| crystal | case | theory | remark | result |
|---|---|---|---|---|
| gaseous BMe3(PH3) | name: trimethyl(phosphine)boron | PBE0-D3(BJ)//ωB97X-D3(BJ) | not checked against measurements | vertical ionisation energy (VIE) 9.61 eV; adiabatic IP 8.57 eV |
| the gas-phase ion-pair formation e⁻ + GaBr3(OMe2) → GaBr3⁻ + Me2O⁺ + e⁻ | - | ωB97M-V//ωB97X-D3(BJ) | not checked against measurements | thermodynamic threshold (T = 0 K) 8.68 eV |
| SiBr2Cl2 adspecies on the Si termination of Mo5Si3(110) | - | optB88-vdW//rev-vdW-DF2 | the same calculation in rev-vdW-DF2 missed its lab check on binding energies | adsorption free energy in the harmonic approximation at 200 °C and 10 Pa 0.71 eV; adsorption free energy in the harmonic approximation at 300 °C and 10 Pa 0.97 eV; adsorption free energy in the harmonic approximation at 400 °C and 10 Pa 1.22 eV |
| amorphous InGaZnO4 of low density (5.53 g/cm³) | O atom (bonded to 2 In and 2 Zn at 2.01 to 2.16 Å), defect-free, quenched sample 1 | r2SCAN meta-GGA | such values missed their lab check; a learned potential made the glass | oxygen-17 quadrupolar coupling C_Q -3.71 MHz; asymmetry ηQ of the quadrupole coupling tensor 0.70 |
| rutile (titanium(IV) oxide) | H at an interstitial site complexed with H at an interstitial site, charge +2, C1 symmetry, local vibrational mode: the 2nd highest of 4, mainly a stretch of O-H | r2SCAN meta-GGA | the perfect host has unstable modes in r2SCAN; the neighbours' giving way would lower it by roughly 2% | ν_anh(0→1) of the uncoupled mode 3271 1/cm; anharmonic v = 0 → 2 transition wavenumber 6296 1/cm; ν_anh(0→1) with D replacing H 2426 1/cm; anharmonic isotopic frequency ratio ν_H/νD 1.348; relative anharmonic correction to the harmonic frequency -6.3 % |
| reaction Si(OCH3)4(g) + SiH4(g) → CH3OSi(OCH3)(SiH3)OCH3(g) + CH3OH(g) | - | PW6B95-D3(BJ)//ωB97X-D3(BJ) | not checked against measurements | ΔH‡ (298 K, singlet path, vs. separated reactants) 247.5 kJ mol⁻¹ |
| AlN(10-10) with NH2 and H coadsorbed one per site on all first-layer Al and N atoms respectively | band of the symmetric N-H stretch of hydrogen-bonded NH2 bonded to Al (one mode per cell) at the reacting site after the step N-H* + Hf(NMe2)4 → N-Hf(NMe2)3* + HNMe2, A_cell = 0.9 nm² | r2SCAN+rVV10 | noisy force constants; the product may have lower forms | harmonic vibrational wavenumber ν̃ 3434 1/cm; harmonic frequency ω of the deuterated analog (D for H) 2488 1/cm |
| clean (111) facet of Cu | tetrakis(dimethylamido)hafnium adsorbed on a full inhibitor layer of (dimethylamino)dimethyl(octyl)silane (bound by SiMe2(nOct)(NMe2) → SiC12H28N* + ½ H2; 1.3 per nm²), less one molecule per cell,, 1.48 nm² periodic slab, gas held at 10 Pa | transition-state theory on optB88-vdW//r2SCAN+rVV10 | not checked against measurements; with estimated vibrations | log10(equilibrium coverage) of the molecularly adsorbed species at 250 °C, as a fraction of sites and with reactions neglected -3.7 |
| gaseous GaFI2 | - | r2SCAN+rVV10 | - | dimerization energy per dimer, negative if bound -1.63 eV |
| the gas-phase dissociative electron attachment e⁻ + BH(NH2)2 → B(NH2)2 + H⁻ | - | B2GP-PLYP-D3(BJ)//ωB97X-D3(BJ) | not checked against measurements | thermodynamic threshold (T = 0 K) 3.99 eV |
| ilmenite modification of CaZrO3 | R-3 phase, no external stress | r2SCAN+rVV10 | not checked against measurements; the ilmenite-type cell's phonons weren't tested | shortest cell length 5.570 Å; length of the second-longest cell vector 5.570 Å; longest lattice parameter 15.113 Å; Vf.u. 67.67 Å³; maximum atomic displacement from ideal positions 0.07 Å |
| 4H-carborundum | N at an interstitial site complexed with H at an interstitial site, 4H polytype, charge +1, Cs symmetry, local vibrational mode: the highest of 5, mainly a stretch of C-H | HSE06 at r2SCAN's lattice | - | ω_harm 3006 1/cm |
| Y-substituted Al0.75Sc0.25N in the zinc blende structure, with an Y cation site fraction of 16.7% | unstressed, disorder represented by a single Al28Sc12Y8N48 quasirandom cell | r2SCAN+rVV10 | - | volume per cation 24.84 Å³ |
| Al-terminated L12 Al3Sc(100) with 15.7 O atoms per nm², deposited at random and annealed | averaged over 2 configurations, surface cell area 134 Å² | r2SCAN meta-GGA | not checked against measurements | fraction of reflected electrons with conserved in-plane wavevector 0.46; electron band-switching probability on reflection 0.32 |
| CH2NHC adsorbed on Ru(10-11) | - | r2SCAN+rVV10//rev-vdW-DF2 | the same calculation in rev-vdW-DF2 missed its lab check | formation energy referenced to gas-phase CH4, NH3 and H2 1.79 eV |
| single interstitial Na atom in a-ZnSnO3 | charge state q = +1, arithmetic mean over cells | r2SCAN meta-GGA | a learned potential made the glass | QTAIM charge of Na at the start of migration 0.87 e; total magnetic moment in the initial state of migration 0 μ_B; Na nearest-neighbor distance before migration 2.21 Å; initial-state strain energy of the glass matrix for migration 0.63 eV |
| Ca and Zr co-doped wurtzite AlN (4.17% and 4.17% of cation sites, respectively) | unstressed, disorder represented by a single Al44Ca2Zr2N48 quasirandom cell | r2SCAN+rVV10 | this method missed its lab check | square of the thickness-mode electromechanical coupling factor kt 9.1 % |
| B/P co-doped amorphous silica (3 B and 2 P per 14 Si, Si28B6P4O75 supercell) | reaction P-O + H2O → P-OH + H-O of one molecule with one P-O bond, one representative 1.56 Å P–O bond in a 147° P–O–Si linkage, with 4 O ligands on the attacked P and 1 P and 1 Si on the leaving O | PBE0-D3(BJ) on r2SCAN+rVV10 geometries | barely checked against measurements; the glass is a bond-switching model; other bonds change too; probably about 0.2 eV too low, to judge by coupled cluster on molecules; the highest of 2 saddles; the H passes by way of another atom; includes the molecule's move from another atom, where it may react more easily; a higher saddle may lie on the way | Ea (from the molecule's lowest state next to the bond) 1.89 eV |
| 3C-SiC (F-43m) with Te on 1.56% of the Si sites (7.6×10²⁰ cm⁻³) | periodic array of neutral dopants, at the undoped r2SCAN lattice, no spin-orbit coupling | HSE06 on r2SCAN geometries | not checked against measurements | number of free electrons per dopant atom 2; computed host Eg without dopants 2.223 eV |
| shorted metal-ferroelectric-metal structure of Pca2_1 Hf0.5Zr0.5O2(001) with Ti-terminated TiN(111) as top and bottom electrodes | 8 cation planes across the film, ordered alloy, misfit taken up by straining the rock-salt TiN, abrupt single-domain approximation, P measured from cubic fluorite, 1/2 F inserted per terminal cation at the top interface, downward polarization | r2SCAN+rVV10 | not checked against measurements | out-of-plane electric field in the film (negative when opposite to the polarization) -0.1 MV/cm |
| gaseous TeF6 | name: tellurium hexafluoride | ωB97M-V//ωB97X-D3(BJ) | - | fluorine 2p content of the orbital vacated by vertical electron removal 100 %; root-mean-square (RMS) radius of the orbital from which the electron is removed in vertical ionization 1.9 Å |
| TiN(111), with a full layer of O in the places of the next N, and H on one O in three | RuO4 adsorbed, 0.93 nm² cell | r2SCAN+rVV10 | includes a rearrangement of the surface | dipole moment change per cell upon adsorption (positive end outward = positive) -1.05 e Å; work function change upon adsorption 2.04 eV; zero-point correction to the adsorption energy, ΔE_ZPE -0.03 eV; harmonic adsorption entropy at 250 °C and 1 bar -159 J/(mol K) |
| S at the [1-10]-tilt Σ11 (113) symmetric grain boundary in fcc Rh | interstitial solute, 1.19×10¹⁴ atoms/cm² | r2SCAN meta-GGA | - | minimum S-Rh distance 2.18 Å; Bader partial charge on the S solute -0.32 e; dilation normal to the GB plane relative to the clean GB 0.10 Å |
| otherwise H-covered Si(110) | band of the bend of SiH bonded to three Si (2 modes per cell) at the reacting site after the step SiH2CH3* → SiH* + CH4(g) (at two bonded surface atoms (Si-SiH2CH3 and Si-H)), 1.3 nm² cell | r2SCAN+rVV10 | the product may have lower forms | lowest harmonic frequency in the band 618 1/cm; upper end of the band's harmonic frequency range 638 1/cm |